First-principles data

[DFT (PBEsol)] rhombohedral Hf2BiNaO6 (R3, No. 146), uniaxial [11-20] strain of +2%: energy relative to the unstrained structure = 3.075 meV/atom, uniaxial tensile stress (negative in compression) = 3.743 GPa